First-principles data

Pd4AuB (C2/m, No. 12), (20-3) surface
functional: r2SCAN meta-GGA
specific surface energy: 1.55 J/m2

Zr4Tl2S (C2/m, No. 12)
functional: r2SCAN meta-GGA
modulus of rigidity: 46 GPa
Young modulus: 120 GPa

CaFe3Ti4O12 (Im-3, No. 204)
functional: harmonic phonons (r²SCAN+U, with PBEsol+U's Born charges)
lowest ω_opt(Γ) (r2SCAN+U, < 0 if imaginary): -39 1/cm
highest zone-centre mode frequency from r²SCAN+U, neglecting LO–TO splitting: 748 1/cm
lowest vibrational frequency among modes that double the unit cell (r2SCAN with Hubbard U, negative for an unstable mode): -18 1/cm
frequency of the most unstable phonon mode from r²SCAN+U (negative, or 0 if all modes are stable): -39 1/cm
maximum phonon frequency (r2SCAN+U): 786 1/cm

Mo3Zn3N (Fd-3m, No. 227)
functional: DFT (PBEsol)
net magnetic moment μ: 0.00 Bohr magnetons per atom

Al2BiP (I-42d, No. 122), start: r²SCAN
functional: GW (G0W0 from r²SCAN)
calculated bandgap: 1.68 eV

PbSb2Te4 (R-3m, No. 166)
functional: r²SCAN+rVV10
calculated bandgap: 0.36 eV

Mg2B (P-3m1), (0001) surface
functional: r2SCAN meta-GGA
specific surface energy: 0.67 J/m2

AgInTeSe (I2_12_12_1, No. 24)
functional: r²SCAN+rVV10
net magnetic moment μ: 0.00 Bohr magnetons per atom